Simulation summary

Calculations on MgHfIr2 (P4/mmm, no. 123) with PET-MAD-S 1.6 (machine-learned potential) yield a lowest optical phonon frequency at Γ (imaginary shown as negative) of 116.2 cm-1.

With GGA-PBEsol, we obtain for Ni2InSn2 (Pmmn, no. 59) a lowest optical phonon frequency at Γ (imaginary shown as negative) of 51.11 cm-1.

With GGA-PBEsol, we obtain for PdAu2Al6 (Immm, no. 71) a lowest optical phonon frequency at Γ (imaginary shown as negative) of 73.01 cm-1.

Calculations on Ca2RuSi2 (C2/m, no. 12) with PET-MAD-S 1.6 (machine-learned potential) yield a lowest optical phonon frequency at Γ (imaginary shown as negative) of 108.7 cm-1.